HSE06-D3(BJ)//r2SCAN+rVV10 run on HfO2 (amorphous, bare surface), reaction [C4H9S]* + Hf(NMe2)4 → NMe2* + [C4H9S]Hf(NMe2)3 (Hf(NMe2)4 = tetrakis(dimethylamido)hafnium) at a full inhibitor layer of butanethiol (bound by BuSH → C4H9S* + H*; 0.8 per nm²), surface cell area 1.19 nm² (remark: not checked against measurements; one patch of a glass that a learned potential made) finished: reaction energy (from the separated reactants to the separated products) = 0.30 eV